Computed values

We ran PBEsol on monoclinic TaCo4Ni3Si4 [Pm, #6] and found that its average distance from the Ta site to its 13 nearest neighbors is 2.615 angstrom.